Calculated properties

Formula	System	Method	Remark	E_a(molecular desorption, 250 °C) in the Arrhenius rate law [eV]	log10 of the prefactor of molecular desorption in s⁻¹ at 250 °C	Base-10 logarithm of the rate constant for desorption of the intact molecule in s⁻¹ at 150 °C	Base-10 logarithm of the rate constant for desorption of the intact molecule in s⁻¹ at 250 °C	Base-10 logarithm of the rate constant for desorption of the intact molecule in s⁻¹ at 350 °C
non-crystalline SiO2 with 4.1 surface OH groups per square nanometer	tetraisopropoxohafnium adsorbed on a full inhibitor layer of acetic acid (bound by AcOH + OH* → C2H3O2* + H2O; 3.4 per nm²), less one molecule per cell,, cell footprint 1.45 nm²	transition-state theory on r²SCAN+rVV10	not checked against measurements; one patch of a glass that a learned potential made; the slab has a lower form; with estimated vibrations	1.71	21.7	1.3	5.2	7.8